Simulation summary

Rb₂LiCmBr₆ in Fm3̄m, no. 225 by r²SCAN+rVV10 → calculated band gap including spin-orbit coupling 3.31 eV
In₃SnO₆ in R3̄, no. 148 by HSE06 hybrid DFT → calculated band gap including spin-orbit coupling 0.00 eV
CuTa₂O₆ in Pmmm, no. 47 by HSE06 hybrid DFT → calculated band gap including spin-orbit coupling 3.23 eV; vs lab value: CuTa2O6 (phase not stated): band gap 2.4 eV (approximate)
Y₄HfRh₅ in P4/mmm, no. 123 by r2SCAN meta-GGA → calculated band gap including spin-orbit coupling 0.00 eV